DFT results

- monoclinic yttrium aluminum gallium nitride (Y2AlGaN4) (C2/m, No. 12): r²SCAN E_form -1.20 eV atom⁻¹
- trigonal RbLiGeF6 (P312, No. 149): r2SCAN+D3(BJ)-ATM E_form -2.99 eV atom⁻¹
- orthorhombic ZrTiSi2O8 (C222, No. 21): HSE06 (remark: doubtful: it includes the strain energy of another functional's geometry) E_form -2.97 eV atom⁻¹
- trigonal intermetallic Pd2Mg3 (P-3m1, No. 164): SG4 E_form -0.47 eV atom⁻¹
- IrCo3GeSi3 (R3): r²SCAN E_form -0.39 eV atom⁻¹
- cubic intermetallic Nb2MoIr (Fm-3m, No. 225): PET-OMAD-S (machine-learned potential) E_form -0.28 eV atom⁻¹
- cubic perovskite SrSiO3: GAM E_form -2.30 eV atom⁻¹ [experiment: SrSiO3 (C2/c): formation enthalpy -1633.9 kJ/mol (298 K)]
- Ba2Ca2Ag3AuBi4 (Cm): r²SCAN (remark: doubtful: it includes the strain energy of another functional's geometry) E_form -0.75 eV atom⁻¹
- tetragonal lithium rubidium nitride (LiRb2N) (P-4m2, No. 115): r2SCAN+D3(BJ) E_form 0.49 eV atom⁻¹
- tetragonal intermetallic Ir3Rh (P4/mmm, No. 123): RPA@r2SCAN E_form -0.01 eV atom⁻¹
- tetragonal intermetallic Ta2NbW5 (P-4m2, No. 115): rev-vdW-DF2 E_form -0.08 eV atom⁻¹
- monoclinic BaAgI2Br (C2, No. 5): PET-OMat-S (machine-learned potential) E_form -1.37 eV atom⁻¹
- tetragonal In2AlNAs2 (I-4m2, No. 119): r2SCAN+SOC E_form -0.23 eV atom⁻¹
- monoclinic Sr2CaSnTe2Se2 (P2/m, No. 10): rSCAN (remark: doubtful: it includes the strain energy of another functional's geometry) E_form -1.62 eV atom⁻¹
- tetragonal intermetallic PtCuAg2 (P4mm, No. 99): HSE06 (remark: doubtful: it includes the strain energy of another functional's geometry) E_form -0.06 eV atom⁻¹
- Ti4Si3Ge (C2/m): LDA (remark: doubtful: it includes the strain energy of another functional's geometry) E_form -0.61 eV atom⁻¹